Calculated properties

DFT-PBEsol gives the (10-10) surface of MgAu2Ga [P63/mmc, No. 194] (7.6 Å thick film) a surface energy per unit area of 1.30 J/m^2.
WC predicts that a neutral B-on-As antisite in AlB2PAs2 [Imm2, No. 44] (30 atoms per supercell) has a calculated max. energy gap near EF of 0.470 eV and a calculated occupied-unoccupied gap of 0.000 eV.
rev-vdW-DF2 predicts that W3S4Te2 [Cm, No. 8] has an electron band mass of 0.52 m₀.
PET-MAD-S 1.6 (machine-learned potential) gives Na5H4F [C2/m] (remark: without LO-TO splitting) a highest phonon wavenumber at q = 0 (without LO–TO splitting) of 888 cm-1.
DFT-r2SCAN predicts that a neutral S vacancy (site 2 of 3) in Pb3Cd2S5 [C2/m] (30-atom cell) has an average outward breathing displacement of the defect's nearest neighbours of -0.040 angstrom and a largest atomic shift in the host crystal of 0.271 angstrom.
v2-sregTM predicts that the (100) surface of TaFePt2 [I4/mmm, No. 139] (3.8 Å thick film) has a magnetic moment of 0.60 μB per atom.
DFT-r2SCAN gives a P atom occupying a B lattice site in AlB2-type titanium diboride [P6/mmm, No. 191] (1 in every 16 substituted) a mean density of states in a window of roughly ±0.4 eV centred on EF of 0.225 states/eV per atom.
SCAN predicts that ZrRuP [P31m] has a mean density of states in a window of roughly ±0.4 eV centred on EF of 0.477 states/eV per atom.
r2SCAN+rVV10 gives SnGeSe3 [P-31m, No. 162] a mean density of states in a window of roughly ±0.4 eV centred on EF of 0.346 states/eV per atom.
DFT-HSE06 predicts that the (100) surface of Sr3AsBi [Pmmn] (9.6 Å film) has a mean distance to the closest neighbouring atom of 3.135 angstrom, a slab thickness between the outermost nuclei of 9.189 angstrom and a minimum distance between any two atoms of 3.066 angstrom.
DFT-HSE06 gives a neutral Co-on-Pt antisite (5-fold site) in Ca2CoPt3Si4 [P-4m2, No. 115] (30 atoms per supercell) (remark: doubtful: the cells may be in different spin or electronic states, so their differences needn't come from the stated change) a mean density of states in a window of roughly ±0.4 eV centred on EF of 0.336 states/eV per atom, a spin polarization P close to the Fermi level of -1.97 %, a total spin magnetic moment of the cell of 6.248 μB and a largest local magnetic moment (spin contribution) of 1.826 μB.
DFT-r2SCAN gives a neutral missing Se atom (next to 3 In and 1 Mg) in MgIn5Se8 [I-4m2, No. 119] (pure-element reservoirs, 28-atom supercell) a formation enthalpy of 2.89 eV.